Computed values

Q: What does vdW-DF3-opt1 give for S$_2$Sc$_2$Se$_2$Sr (space group Cccm)?
A: The directionally averaged hole effective mass (harmonic mean) is 1.362 m_0.

Task: estimate the r2SCAN+D4 result for Ca3MgAs2N6 (space group P1) (remark: doubtful).
Answer: directionally averaged hole effective mass (harmonic mean) 3.314 m_0

Q: What does DFT-PBEsol give for AlH$_6$Rb$_3$ (space group Fm$\bar{3}$m) (remark: doubtful)?
A: The directionally averaged hole effective mass (harmonic mean) is 1.708 m_0.

Q: What does optPBE-vdW give for Pt$_2$S$_8$Se$_2$Sn$_3$ (space group P3m1)?
A: The directionally averaged hole effective mass (harmonic mean) is 1.806 m_0.

Task: estimate the MS0 result for LaMnNbO$_6$ (space group P312).
Answer: directionally averaged hole effective mass (harmonic mean) 2.129 m_0 and maximum spin magnetic moment on a single atom 2.723 Bohr magnetons

Q: What does TASK give for BrCsO$_6$Ti (space group P312) (remark: doubtful)?
A: The directionally averaged hole effective mass (harmonic mean) is 3.449 m_0.

Task: estimate the DFT (r2SCAN) result for SrPb2S3 (space group P-3m1).
Answer: directionally averaged hole effective mass (harmonic mean) 0.307 m_0

Q: What does mBJ give for Ba$_2$MgO$_3$ (space group Immm) (remark: doubtful)?
A: The directionally averaged hole effective mass (harmonic mean) is 1.652 m_0.